At the r²SCAN level, a Zn atom (neighbours O at 1.93, 1.93, 2.15 and 2.27 Å; H at 1.80 Å; nearest metal Zn at 2.96 Å; 1.8 Å from the defect) at interstitial H (charge 0; as H on metal; nearest metals Zn at 1.8 Å, Zn at 1.8 Å, Zn at 2.5 Å, Zn at 2.6 Å and Ga at 2.8 Å) in low-density non-crystalline InGaZnO4 (mass density 5.53 g/cm³) (remark: a learned potential made the glass; the structure isn't a minimum in HSE06; this form is never the stable one in HSE06) shows a site-projected s spin magnetisation (PAW sphere) of -0.005 electrons, a p-orbital spin population in the atom's PAW sphere of 0.018 electrons and a d-orbital spin population in the atom's PAW sphere of 0.045 electrons.